Simulation summary

| formula | space group | system | observed | theory | result |
|---|---|---|---|---|---|
| MnIr5 | P2/m | element: Ir | - | r²SCAN | mean screening shift of Ir 4f7/2 -0.05 eV |
| CdPo | F-43m | - | - | HSE06 | energy of formation -0.4 eV per atom |
| AgSb4Se7 | #164 | - | - | r²SCAN+rVV10 | net moment 0.0 μB per atom |
| strontium lutetium copper selenide (SrLuCuSe3) | #63 | - | - | r²SCAN | volume 24 Å³ per atom |
| palladium boride (Pd16B3) | #15 | - | - | RPBE | adsorption energy of H by RPBE -0.39 eV; adsorption energy of OH by RPBE -0.23 eV; adsorption energy of H less that of OH by RPBE -0.16 eV |
| C2SO4F4 | #14 | - | - | r²SCAN+rVV10 | net moment 0.0 μB per atom |
| quaternary Heusler VFeCoAl | F-43m | - | - | r²SCAN | density 6.80 g/cm³; energy above competing phases 11 meV/atom; cohesive energy 4.75 eV/atom; states at Fermi level 0.35 per eV per atom |
| δ-FeAl3Si2(110) surface | #60 | nonmagnetic calculation | - | r²SCAN | surface energy 1.3 J/m² |
| Ba2GeTe2S2 | #11 | - | - | HSE06 | computed band gap 1.6 eV |
| NbRhSi | Pnma | (012) surface | - | r²SCAN | surface energy 2.6 J/m² |
| La-Ru compound La4Ru | #62 | - | - | r²SCAN+rVV10 | net moment 0.0 μB per atom |
| cubic aluminum fluoride | - | - | AlF3 (R-3c): band gap 11.0 eV (approximate value) | HSE06 | computed least direct gap 10.95 eV |
| Ta2Ni5 | Ibam | - | - | r²SCAN | energy of formation -0.2 eV per atom |
| PrAgAsP | #62 | - | - | r²SCAN+rVV10 | volume 21 Å³ per atom |
| BaYMg17 | R3m | - | - | r²SCAN | volume 25 Å³ per atom |
| β′-AgZn | Pm-3m | (110) surface | - | r²SCAN | work function 4.7 eV |
| Ga2Al4O9 | C2/m | - | - | HSE06 | computed least direct gap 5.63 eV; computed band gap with spin-orbit coupling 5.53 eV |
| chromium tantalum oxide (CrTa2O6) | #136 | - | - | r²SCAN | largest atomic moment 2.47 μB; magnetisation 0.00 T; lead of parallel spins over the best other order -18 meV per magnetic atom |
| Cd2SiS4 | I-4 | (001) surface, slab: large | - | the study of adsorption in HSE06 (starting from r²SCAN's structures) | adsorption energy of H by HSE06 0.37 eV |
| GeNbSe6 | #12 | - | - | r²SCAN+rVV10 | net moment 0.0 μB per atom |
| Mg32MoPt16Sn15 | P1 | - | - | r²SCAN | energy of formation -0.6 eV per atom |
| Ge3P4(100) surface | #215 | - | - | r²SCAN | surface energy 0.6 J/m² |
| BaSr(O2)2 | #12 | - | - | r²SCAN | density 5.13 g/cm³; energy above competing phases 37 meV/atom; cohesive energy 4.59 eV/atom |
| lutetium indium aluminum nitride (LuIn24Al7N32) | #1 | - | - | r²SCANh | energy of formation -0.4 eV per atom |
| Ru-Rh compound Ru3Rh2 | #11 | Cu at infinite dilution | - | r²SCAN | heat of solution of Cu 0.39 eV; heat of solution of Cu at saturation 0.39 eV; change of volume by one atom of Cu -1.2 Å³; excess of the heat at saturation over that from the element 0.00 eV |
| Ta2NbC2 | R-3m | - | - | r²SCAN | bulk modulus 278 GPa |
| lithium strontium orthosilicate | #152 | - | - | r²SCAN | density 3.56 g/cm³; energy above competing phases -20 meV/atom; cohesive energy 5.52 eV/atom |
| CaMn3V4O12 | Im-3 | - | - | r²SCAN | density 4.98 g/cm³; energy above competing phases 3 meV/atom; cohesive energy 5.80 eV/atom; states at Fermi level 0.48 per eV per atom |
| gallium titanium nitride (Ga2Ti5N3) | #166 | Mn at infinite dilution | - | r²SCAN | heat of solution of Mn 0.35 eV; heat of solution of Mn at saturation 0.35 eV; change of volume by one atom of Mn 0.7 Å³ |
| YSc4Zr | Amm2 | - | - | PBEsol | bulk modulus 59 GPa |
| La-Ga compound La3Ga4 | #148 | (01-12) surface | - | r²SCAN | surface energy 0.9 J/m² |
| CuC3N3H4Cl | #2 | - | - | DD-r²SCANH with spin-orbit coupling | computed band gap 5.2 eV |